Calculated properties

LAK with a full core hole on r2SCAN geometries run on melt-quenched amorphous InGaZnO4 (quench rate 3 K/ps), O atom (neighbours Zn at 1.98 Å (which has 4 O), In at 2.03 Å (4 O), In at 2.13 Å (6 O); 2.42 Å from the defect) at an O vacancy (charge +2; the missing O was bonded to 1 In, 1 Ga and 2 Zn; nearest metals Zn at 2.1 Å, Zn at 2.3 Å, In at 2.5 Å, Zn at 3.0 Å and Ga at 3.1 Å) (remark: such values missed their lab check; a learned potential made the glass; includes a lasting rearrangement of the glass) finished: shift of the onset of the O K-edge absorption (relative to the same atom without the defect) = -0.83 eV, shift of the centroid of the O K-edge absorption (relative to the same atom without the defect) = -0.43 eV